Calculated properties

Formula	Space group	Method	Remark	DOS within ~0.2 eV of EF [states/eV per atom]
TaRhNi2	I4/mmm	rMS-RPBEl	doubtful: the average over energy may be far from the value at the Fermi level itself, and can even change the other way	0.837